First-principles data

* GaP (space group F-43m) doped with Sn to 1.5×10²¹ cm⁻³ (6.25% substitution of Ga), periodic neutral impurities, r2SCAN lattice of the undoped host, spin-orbit coupling neglected: TASK on r2SCAN geometries (remark: not checked against measurements; the sampled k-points may miss some valleys) Fermi level above the conduction band edge (undoped host with as many electrons in jellium) 0.330 eV
* the reaction Al(CH3CH(CH2)CH3)2(Cp)* → Al(CH3CH(CH2)CH3)2* + (Cp)* on Al-terminated NiAl(100): harmonic transition-state theory on r2SCAN+rVV10//rev-vdW-DF2 (remark: the same calculation in rev-vdW-DF2 missed its lab check on barriers; a bond is so stretched that an adsorbate may be little more than its pieces; an adsorbate's ring lies on the surface, and has nearly left its metal; the barrier may be far too high, as the path may not begin at the reactant's lowest pose; the path may not begin at the reactant's pose) log10 of the forward rate constant in s⁻¹ (200 °C) -0.8, log10 of the forward rate constant in s⁻¹ (300 °C) 1.6, log10 of the forward rate constant in s⁻¹ (400 °C) 3.3
* RhH(PF3)4(ads) → Rh(PF3)4(ads) + H(ads) on Rh(111) at a PF3 precoverage of 1.9 nm⁻², simulation cell of 1.57 nm² in the surface plane: optB88-vdW//rev-vdW-DF2 (remark: the same calculation in rev-vdW-DF2 missed its lab check on clean surfaces' barriers) activation barrier from the adsorbed reactant 0.12 eV, energy of the transition state relative to the gas-phase reactant -1.92 eV
* 4H-SiC, germanium on the silicon site complexed with antisite silicon on the carbon sublattice, on a hexagonal Si lattice site and a quasi-cubic C lattice site, total spin moment 1 μB in the +1 charge state and 0 μB in the 0 charge state: DD-r2SCAN (remark: the same atoms are lower as another defect) transition level above valence band (+1/0) 0.42 eV, transition level below conduction band (+1/0) 3.08 eV
* β-Si3N4, selenium on the nitrogen site, charge +2, spin 1/2, on the N site with 3 Si at a mean 1.73 Å, about C3h symmetry, nucleus: Si with 4 N at 1.72 to 1.74 Å, 4.4 Å from the atom with the most spin, mean of 6 alike: r2SCAN on HSE06 geometries net spin on the atom (in its Voronoi cell) 0.000 electrons
* Ge(111) covered by 1 ML H (one per top Ge atom), etch step (*Ge)3Ge(OCH3) + HCl(g) → (*Ge)2GeCl(OCH3) + *GeH (HCl breaking the Ge-Ge back bond), lateral cell area of 1.25 nm²: transition-state theory on HSE06-D3(BJ)//r2SCAN+rVV10 (remark: r2SCAN+rVV10 missed its lab check on barriers) log10 of the rate of crossing the barrier in s⁻¹ (from the gas at 1 Torr, per free site, 25 °C) -23.6, log10 of the rate of crossing the barrier in s⁻¹ (from the gas at 1 Torr, per free site, 250 °C) -12.2, log10 of the rate of crossing the barrier in s⁻¹ (from the gas at 1 Torr, per free site, 600 °C) -6.0, log10 of the rate constant of crossing the barrier in s⁻¹ (from the adsorbed state, 25 °C) -21.4, log10 of the rate constant of crossing the barrier in s⁻¹ (from the adsorbed state, 250 °C) -6.8, log10 of the rate constant of crossing the barrier in s⁻¹ (from the adsorbed state, 600 °C) 1.0
* pseudomorphic Al0.25Ga0.75N layer on a GaN(0001) substrate, Al atom (bonded to 3 N at 1.87 to 1.90 Å; 1.9 Å from the defect's centre; 6.2 Å into the Al0.25Ga0.75N from the interface at the N face (000-1) of GaN) at an N vacancy (charge 0; spin moment 1 μB; 6.1 Å into the Al0.25Ga0.75N from the interface at the Ga face (0001) of GaN) in a stack: PBEsol ΔSCF on HSE06 geometries (remark: atoms' shifts narrowly missed their lab check; one small model of the interface; the alloy is an ordered stand-in; includes a move of the unpaired electrons, which photoemission may not show; the frozen core made Al's shifts 12% off in test molecules) final-state (screening) part of the Al 2p shift (relative to the same atom without the defect) -0.59 eV
* δ-ZnCl2(100) surface, ligand transfer Cl* + Hacac → acac* + HCl, which hands acac to a top Zn atom (originally bonded to 4 Cl), lateral cell area of 1.82 nm²: rev-vdW-DF2//r2SCAN+rVV10 (remark: not checked against measurements) adsorption energy before reaction (negative if bound) -0.62 eV, reaction energy (from the separated reactants to the adsorbed products, before desorption) 0.59 eV, reaction energy (from the separated reactants to the separated products, in the surface's lowest form found) 0.43 eV
* α-cristobalite SiO2(101) surface with 4.9 single silanol groups/nm², reaction O-SiH2(NHtBu)* + iPrOH → O-SiH2(OiPr)* + tBuNH2 (co-reactant's ligand exchange; following O-H* + SiH2(NHtBu)2 → O-SiH2(NHtBu)* + tBuNH2; the grafted Si is bonded to one O of the surface), periodic cell with a 1.63 nm² cross section: HSE06-D3(BJ)//r2SCAN+rVV10 with a ωB97M-V cluster correction (remark: r2SCAN+rVV10 missed its lab check on barriers; a higher saddle may lie on the way) activation barrier (from the adsorbed state) 0.83 eV, transition-state energy (relative to the separated reactants) -0.07 eV
* wurtzite GaN (space group P63mc), Ir on Ga's site, charge +1, spin 1/2, about Cs symmetry, nucleus: Ga with 4 N at 1.94 to 1.98 Å, 3.26 Å from the atom with the most spin, mean of 2 alike: r2SCAN on HSE06 geometries quadrupole coupling eQVzz/h of ⁶⁹Ga 10.9 MHz, net spin on the atom (in its Voronoi cell) 0.006 electrons
* reaction Cu(acac)* → Cu(CH3C(O)CHC(CH2)O)* + H* on Al/Cu-terminated θ-CuAl2(101), acac: acetylacetonate: harmonic transition-state theory on rev-vdW-DF2 (remark: this method missed its lab check on barriers) log10 of the forward rate constant in s⁻¹ (200 °C) 1.6, log10 of the forward rate constant in s⁻¹ (300 °C) 3.3, log10 of the forward rate constant in s⁻¹ (400 °C) 4.6
* intermediate of the gas-phase reaction Ru(EtCp)(dmpd) + Si(NH2)4 → Ru(EtCp)(NH2) + Si(NH2)3(CH(C(CH2)(CH3))2), singlet, with both the old and the new bonds; second reactant: a molecular model of an amino group; surface modeled: silicon nitride; dmpd: 2,4-dimethylpentadienyl: ωB97X-D3(BJ) Ru-C distance (bond that the reaction breaks) 2.13 Å, Ru-C Mayer bond order (bond that the reaction breaks) 1.35, Si-N distance (bond that the reaction breaks) 2.00 Å, Si-N Mayer bond order (bond that the reaction breaks) 0.68, Ru-N distance (bond that the reaction forms) 2.09 Å, Ru-N Mayer bond order (bond that the reaction forms) 0.59
* (B, Gd)-codoped w-AlN with B on 12.5% and Gd on 12.5% of cation sites, σ = 0, Al36B6Gd6N48 SQS (one configuration), homogeneous P reversal, wurtzite → h-BN-like → inverted wurtzite: r2SCAN+rVV10 spontaneous polarization (half the charge switched along c) 130.9 μC/cm², mean travel of the anions relative to the cations 1.197 Å, effective charge of an anion over its travel -2.97 e
* amorphous indium-zinc oxide (1:3 In:Zn), Zn atom (neighbours O at 1.86, 1.89 and 1.94 Å; nearest metal Zn at 3.04 Å; 2.13 Å from the defect) at an O vacancy (charge +2; the missing O was bonded to 1 In and 3 Zn; nearest metals Zn at 2.1 Å, Zn at 2.1 Å, In at 2.5 Å, Zn at 2.8 Å and In at 3.3 Å): HSE06 on r2SCAN geometries (remark: such values missed their lab check; a learned potential made the glass) quadrupole coupling C_Q of ⁶⁷Zn 53.4 MHz, field-gradient asymmetry η 0.44
* single C atom inserted into amorphous Ti35Al15N50, in one cell, at the most stable site, with nearby atoms Ti 2.04, Al 2.07, Ti 2.13, Ti 2.14, Ti 2.24, Ti 2.25 Å away, without zero-point energy: RPBE on rescaled r2SCAN geometries (remark: not checked against measurements; a most stable site has a host atom moved to another place, and a lower one may have been missed; a learned potential made the glass) solution energy at the most stable site (per atom, from diamond) -0.41 eV
* amorphous oxide with a metal composition of In:Ga:Zn = 1:4:1, O atom (of a hydroxyl; neighbours Ga at 1.84 Å (which has 4 O), Zn at 2.05 Å (4 O); H at 0.981 Å; 0.98 Å from the defect) at interstitial H (charge +1; as a hydroxyl; nearest metals Ga at 2.4 Å, Zn at 2.5 Å, Ga at 3.1 Å, Ga at 3.2 Å and Ga at 3.3 Å): HSE06 ΔSCF on r2SCAN geometries (remark: a learned potential made the glass; includes a lasting rearrangement of the glass; without the cell's charged background, about 0.2 eV higher per unit of positive charge) core-level O 1s binding-energy shift (relative to its element's mean in the defect-free film) 1.60 eV
* interstitial metal atom, Zr, in a-SiN:H with hydrogen concentration of 20 at.%, defect charge +4, EF at mid-gap, mean over cells (lowest-energy site in each): PBEsol on r2SCAN geometries (remark: not checked against measurements; the glass is a bond-switching model) solution energy (against bulk Zr) 3.78 eV, solution energy (against a free Zr atom) -3.01 eV
* subsurface interstitial O under the Ru(0001) surface, the most weakly bound atom of an adsorbed layer of 10.5 O atoms/nm² (6 per cell), with the others left on the surface, most stable site 2.15 to 4.3 Å deep: rev-vdW-DF2 largest displacement of a host atom (in the cell, from all its O atoms together) 0.47 Å, strain energy of the host lattice (in the cell, from all its O atoms together) 2.68 eV
* H interstitial in amorphous In-Si-Zn-O (In:Si:Zn = 3:1:2), sample #4 (145 atoms), Fermi level at the CBM, relative to ½H2: r²SCAN (remark: a learned potential made the glass; not checked against measurements; includes a lasting rearrangement of the glass) formation energy at the most stable site (charge -1, as a hydroxyl beside two trapped electrons) 0.30 eV
* rearranged form of fluorinated hexagonal La2O3(0001), with F, after replacing 1.7 O per nm² by 2 F each, removal of one surface atom as LaF3(g), 1.20 nm² cell: r2SCAN+rVV10 (remark: not checked against measurements; an upper bound) removal energy (at the easiest site found, with any ligands taken from the surface) 5.69 eV
* hydroxylated bixbyite In2O3(111) (3.4 bridging OH nm⁻²), reaction OH* + NH3 → NH2* + H2O (surface group's replacement), 1.78 nm² slab cell: transition-state theory on RPBE//r2SCAN+rVV10 (remark: not checked against measurements; the barrier may be largely the molecule's release from another site) log10 of the rate of crossing the barrier in s⁻¹ (from the gas at 1 Torr, per free site, 200 °C) -3.7, log10 of the rate of crossing the barrier in s⁻¹ (from the gas at 1 Torr, per free site, 300 °C) -2.7, log10 of the rate of crossing the barrier in s⁻¹ (from the gas at 1 Torr, per free site, 400 °C) -2.0, log10 of the rate constant of crossing the barrier in s⁻¹ (from the adsorbed state, 100 °C) 0.0, log10 of the rate constant of crossing the barrier in s⁻¹ (from the adsorbed state, 200 °C) 2.7, log10 of the rate constant of crossing the barrier in s⁻¹ (from the adsorbed state, 300 °C) 4.4
* zinc blende GaSb (space group F-43m), antisite gallium on the antimony sublattice complexed with antisite gallium on the antimony sublattice, ground-state configuration in each charge state: HSE (remark: the pair may not be bound; an unsure charge correction; not checked against measurements) pressure coefficient of the transition level's height above the valence band (-2/-3) -10 meV/GPa, pressure coefficient of the transition level's depth below the conduction band (-2/-3) 163 meV/GPa
* AbA BcB CbC BcB polytype of 4-layer MoSe2, atomic planes listed from the bottom, A/B/C for anions and a/b/c for cations: optB86b-vdW (remark: not checked against measurements; sensitive to the choice of valence shells) interlayer binding energy (per interface) 25.22 meV/Å²
* α-Al2O3, lead on the aluminum site, ground-state configuration in each charge state: DD-r2SCAN (remark: not checked against measurements) transition level above valence band (+1/0) 5.37 eV, pressure coefficient of the transition level's height above the valence band (+1/0) 18 meV/GPa, pressure coefficient of the transition level's depth below the conduction band (+1/0) 33 meV/GPa
* (100) TiO2/SiO2 SL (anatase), 2 and 1 cation planes in turn, stress-free, space group P1, the ideal anatase cell's axes: PBEsol on r2SCAN+rVV10 geometries (remark: not checked against measurements) mean Born effective charge of Ti along a 5.67 e, mean Born effective charge of Ti along b 6.34 e, mean Born effective charge of Ti along c 5.29 e, mean Born effective charge of Si along a 4.53 e, mean Born effective charge of Si along b 3.59 e, mean Born effective charge of Si along c 3.61 e
* amorphous oxide with a metal composition of In:Ga:Zn = 2:1:1, O atom (bonded to 4 In; 3.45 Å from the defect) at an O vacancy (charge 0; the missing O was bonded to 1 In, 2 Ga and 1 Zn; nearest metals Ga at 1.6 Å, Ga at 1.6 Å, In at 2.2 Å, Zn at 2.4 Å and In at 3.7 Å): LAK on r2SCAN geometries (remark: such values missed their lab check; a learned potential made the glass; the sign means little, as η is near 1) quadrupole coupling C_Q of ¹⁷O 2.80 MHz
* second transition state in the aqueous cleavage of the B-O bond of BF2-OSi(OH)3 (a cluster model of borosilicate glass) by HF with HCl, 3 further explicit waters, etchant at 1 mol/L, its parts already together, associative path; at this point: H transfer: B3LYP-D4/C-PCM B-O distance (bond to the leaving group) 1.525 Å, magnitude of the imaginary frequency 350 cm-1
* Si0.5Ge0.5(100)-(2×1):Cl surface with one Cl bonded to each dimer atom, recoil ejection of SiCl from the surface, Si at z_top − 2.10 Å (z_top = highest atom), SiCl kicked as one unit along the outward normal, bonded to the surface via 2 Si-Si and 1 Si-Ge, A = 1.22 nm², T = 0 K, 8.721 eV recoil, single trajectory: r2SCAN molecular dynamics rise of the SiCl (at 10.03 fs) 0.51 Å, rise of the SiCl (at 21 fs) 1.01 Å, rise of the SiCl (at 35.45 fs) 1.54 Å, rise of the SiCl (at 53.68 fs) 2.08 Å, rise of the SiCl (at 72.28 fs) 2.54 Å, rise of the SiCl (at 94.2 fs) 3.02 Å
* single S atom inserted into amorphous TaN, in one cell, at the highest saddle of the easiest endless path, with nearby atoms N 1.65, Ta 2.42, Ta 2.59, Ta 2.60, Ta 2.67, Ta 2.86, Ta 3.05, Ta 3.07 Å away, without zero-point energy: r²SCAN (remark: not checked against measurements; the glass itself settled at a saddle, which makes this unsure; a most stable site has a host atom moved to another place, and a lower one may have been missed; for H in metallic glasses such barriers are mostly above the measured ones; a learned potential made the glass) activation energy of diffusion 4.43 eV
* polar orthorhombic ZrO2 (space group Pca2_1) with 6.25% of the cations replaced by Sc and 3.12% of the anions replaced by Cl, mechanically free, single Zr30Sc2O62Cl2 SQS, monodomain, long axis as 1, polarization as 3, sign of P taken from the fluorite reference: HSE (remark: not checked against measurements) piezoelectric constant d33 -3.2 pm/V, piezoelectric constant d31 -6.0 pm/V, piezoelectric constant d32 -2.7 pm/V, piezoelectric constant d15 -6.1 pm/V, piezoelectric constant d24 6.8 pm/V, piezoelectric constant d33,f of a clamped film (along c) -5.27 pm/V
* bare Si(111), with adatoms and rest atoms (2×2), surface Si atom (bonded to 4 Si, and to S of the adsorbate; level with the adsorbate-free surface's top heavy atom) beside intact adsorbed EtSH, coverage 0.65 per nm²: r2SCAN ΔSCF on r2SCAN+rVV10 geometries (remark: its lab check passed, but had no case like this; the real surface's full reconstruction is left out; at best metastable, as a reacted form is lower) core-level Si 2p3/2 binding energy (from the vacuum level of the adsorbate-free surface, calibrated to one measured line) 104.96 eV, core-level Si 2p3/2 binding-energy shift (relative to the substrate's own line) 0.88 eV, initial-state part of the Si 2p3/2 shift (relative to the substrate's own line) 1.03 eV, final-state (screening) part of the Si 2p3/2 shift (relative to the substrate's own line) -0.15 eV
* amorphous In-Ga-Zn oxide (In:Ga:Zn = 5:1:6), Zn atom (neighbours O at 1.97, 2.00 and 2.08 Å; H at 1.66 Å; nearest metal Zn at 3.00 Å; 1.66 Å from the defect) at an O vacancy holding one H (charge -1; as H on metal; the missing O was bonded to 1 In, 1 Ga and 2 Zn; nearest metals Ga at 1.5 Å, Zn at 1.9 Å, In at 2.0 Å, Zn at 2.7 Å and Zn at 2.8 Å): LAK on r2SCAN geometries (remark: such values missed their lab check; a learned potential made the glass; it may ionize in a larger cell; metals trap two of the electrons, and in HSE06 such forms are almost never as stable as charge +1) quadrupole coupling C_Q of ⁶⁷Zn 7.0 MHz, field-gradient asymmetry η 0.14